Calculations on Ga2 Ti2 W1 (space group P4/mbm) with r2SCAN yield a crystallographic density D_x of 8.940 g/cm³, a mean NN distance of 2.517 Å, a unit cell dimension a of 6.763 Å, a lattice parameter c of 3.404 Å and a W-site bond length averaged over the 4 nearest neighbours of 2.664 Å.
Calculations on Ba1 S5 Sr4 (space group I4/m) with HSE06 yield a crystallographic density D_x of 3.758 g/cm³, a mean NN distance of 3.002 Å, a unit cell dimension a of 9.669 Å, a lattice parameter c of 6.128 Å and a Ba-site bond length averaged over the 6 nearest neighbours of 3.113 Å.
Calculations on Cu2 Ga1 In1 Pt4 (space group P4/mmm) with r2SCAN yield a crystallographic density D_x of 15.43 g/cm³, a mean NN distance of 2.660 Å, a unit cell dimension a of 2.920 Å, a lattice parameter c of 27.57 Å and a Cu-site bond length averaged over the 12 nearest neighbours of 2.742 Å.
Calculations on Al2 Fe1 Ir2 Mn1 Ta2 (space group P4̄m2) with PBEsol yield a crystallographic density D_x of 13.59 g/cm³, a mean NN distance of 2.622 Å, a unit cell dimension a of 4.283 Å, a lattice parameter c of 6.067 Å and a Ta-site bond length averaged over the 8 nearest neighbours of 2.624 Å.
With HSE06, we obtain for La4 Ni3 O10 Zn1 (space group P1̄) a crystallographic density D_x of 6.730 g/cm³, a mean NN distance of 2.022 Å, a unit cell dimension a of 5.643 Å, a b lattice parameter of 5.642 Å, a lattice parameter c of 7.470 Å and a Zn-site bond length averaged over the 4 nearest neighbours of 1.971 Å.
With r2SCAN, we obtain for Ag7Ga3 (space group C2/m) a crystallographic density D_x of 9.476 g/cm³, a mean NN distance of 2.802 Å, a unit cell dimension a of 14.53 Å, a b lattice parameter of 4.138 Å, a lattice parameter c of 5.726 Å and a lattice parameter β (conventional cell) of 101.0 deg.
Calculations on Hf3 Si1 (space group I4̄) with r2SCAN yield a crystallographic density D_x of 11.79 g/cm³, a mean NN distance of 2.727 Å, a unit cell dimension a of 10.86 Å, a lattice parameter c of 5.381 Å and an average distance from the Hf site to the atoms in its nearest-neighbour shell of 3.090 Å.
With PBEsol, we obtain for Cu1 F1 Se2 (space group C222₁) a crystallographic density D_x of 5.694 g/cm³, a mean NN distance of 2.143 Å, a b lattice parameter of 7.743 Å, a lattice parameter c of 5.538 Å and an average distance from the Se site to the atoms in its nearest-neighbour shell of 2.255 Å.
Calculations on Ge3 Pb4 Sn5 (space group P3m1) with r2SCAN yield a crystallographic density D_x of 6.700 g/cm³, a mean NN distance of 2.770 Å, a unit cell dimension a of 4.522 Å, a lattice parameter c of 22.95 Å and a Pb-site bond length averaged over the 4 nearest neighbours of 2.899 Å.
Calculations on Al1 Co1 Ge1 (space group Imma) with r2SCAN yield a crystallographic density D_x of 6.051 g/cm³, a mean NN distance of 2.398 Å, a unit cell dimension a of 5.627 Å, a b lattice parameter of 11.28 Å and a lattice parameter c of 5.483 Å.
With r2SCAN+rVV10, we obtain for C6 Pb3 Si1 (space group R3m) a crystallographic density D_x of 8.159 g/cm³, a mean NN distance of 1.857 Å, a unit cell dimension a of 3.031 Å, a lattice parameter c of 55.38 Å and an average distance from the Pb site to the atoms in its nearest-neighbour shell of 2.759 Å.
Calculations on rock-salt hafnium monocarbide (space group Fm3̄m) with r2SCAN yield a crystallographic density D_x of 12.71 g/cm³, a mean NN distance of 2.317 Å, a unit cell dimension a of 4.634 Å and a Hf-site bond length averaged over the 6 nearest neighbours of 2.317 Å. Measurements on it find a density of 12.6 g/cm³ (298 K) and a = 4.636 Å (powder, X-ray diffraction).
With r2SCAN, we obtain for Cu2 Pb1 Si1 Te4 (space group I222) a crystallographic density D_x of 6.315 g/cm³, a mean NN distance of 2.614 Å, a unit cell dimension a of 7.021 Å, a b lattice parameter of 7.803 Å, a lattice parameter c of 8.378 Å and a Pb-site bond length averaged over the 8 nearest neighbours of 3.467 Å.
With PBEsol, we obtain for Bi1 Mg1 Pb2 Sb1 (space group Cmc2₁) a crystallographic density D_x of 8.399 g/cm³, a mean NN distance of 3.040 Å, a unit cell dimension a of 4.791 Å, a b lattice parameter of 17.64 Å, a lattice parameter c of 7.198 Å and an average distance from the Pb site to the atoms in its nearest-neighbour shell of 3.571 Å.
With HSE06, we obtain for Bi1 K2 Mg2 Sb1 (space group P2₁/m) a crystallographic density D_x of 3.853 g/cm³ and a mean NN distance of 3.172 Å.
Calculations on Ge4 Ir5 Ni1 (space group Pm) with PBEsol yield a crystallographic density D_x of 14.08 g/cm³, a mean NN distance of 2.449 Å, a unit cell dimension a of 5.269 Å, a b lattice parameter of 3.987 Å, a lattice parameter c of 7.364 Å and a lattice parameter β (conventional cell) of 93.01 deg.